DFT results

L12 Ni3Fe | TM | DOS near E_F (about ±0.4 eV): 0.776 states/eV per atom | degree of spin polarisation around E_F: -62.40 % | maximum atom-resolved spin moment: 2.944 μ_B [expt.: ordered moment 2.99 μB (Cu3Au type, for Fe, ordered state)]
Ti3CrN4 (space group Pm-3m) | HSE06 | DOS near E_F (about ±0.4 eV): 0.279 states/eV per atom | degree of spin polarisation around E_F: -4.43 % | maximum phonon frequency at Γ (simulation cell): 590.8 cm⁻¹ | maximum atom-resolved spin moment: 2.291 μ_B
Mg6HgO7 (space group I4/mmm) | v2-sregTM | DOS near E_F (about ±0.4 eV): 0.027 states/eV per atom
Ti4NbMo3N4 (space group I4mm) | BEEF-vdW | DOS near E_F (about ±0.4 eV): 0.584 states/eV per atom
Ru3ZnSiGe (space group I4/mmm) | HSE06 | DOS near E_F (about ±0.4 eV): 0.385 states/eV per atom | maximum phonon frequency at Γ (simulation cell): 355.8 cm⁻¹
PtPd2Cd (space group Cmmm) | r2SCAN | DOS near E_F (about ±0.4 eV): 0.767 states/eV per atom
ordered RuRh2In2.5Ga0.5 (space group I4mm), under uniaxial strain of +2% in the [110] direction | r2SCAN | DOS near E_F (about ±0.4 eV): 0.385 states/eV per atom | total energy per atom referenced to zero strain: 2.964 meV atom⁻¹ | uniaxial stress (tension positive): 2.961 GPa
Pd9CdIn2 (space group P-3m1) | LDA | DOS near E_F (about ±0.4 eV): 0.820 states/eV per atom
AlB2-type vanadium diboride | TPSS | DOS near E_F (about ±0.4 eV): 0.389 states/eV per atom
TaTiB4 (space group Pmma), 2:2 superlattice | rSCAN | DOS near E_F (about ±0.4 eV): 0.232 states/eV per atom
Y6CrIn2N3 (space group C2/m) | LDA | DOS near E_F (about ±0.4 eV): 0.614 states/eV per atom | degree of spin polarisation around E_F: 7.79 % | maximum atom-resolved spin moment: 4.283 μ_B
BaCaPd4Zn4 (space group Cmmm) | SOGGA11 | DOS near E_F (about ±0.4 eV): 0.397 states/eV per atom | mixing energy relative to CaPd2Zn2 and BaPd2Zn2 in the I4/mmm structure: 8.815 meV atom⁻¹